crystal, space group, measured, method, calculated band gap [eV]
Na₂CdPdCl₆, #1, -, HSE06, 2.7
Cs₂MgBr₄, #11, -, HSE06, 5.4
LiInTeS₄, #74, -, r2SCAN, 1.0
C₁₀H₁₄CoN₄O₈, #2, -, r2SCAN+rVV10, 1.3
TiPdAg, #107, -, r2SCAN, 0.0
NiMoO₄, #63, NiMoO4 (C2/m): band gap 2.0 eV, HSE06, 4.7
RbNiSbF6, P3, -, HSE06, 5.4
Ba₃Rh₇In₂, #166, -, r2SCAN, 0.0
Ba₂MnZrO₆, #225, -, HSE06, 3.5
ScFeRu4Ga2, P4/mmm, -, r2SCAN, 0.0
SrCa₂SbO₆, #148, -, r2SCAN, 0.0
Cu₈TeS₄, #8, -, HSE06, 0.0
KTl₂ReBr₈, #10, -, HSE06, 0.0
Sc₃WO₇, #20, -, HSE06, 1.5
K2In2Se3, C2/m, -, r2SCAN+rVV10, 1.5
Tl₂PuS₃, #11, -, HSE06, 0.9